Computed values

- ordered Ge0.75Sn0.25 (Fm-3m), using the Ni3Sn cell parameters: LAK DOS near E_F (about ±0.2 eV) 0.382 states/eV per atom, average Fermi velocity 16.25 10⁵ m/s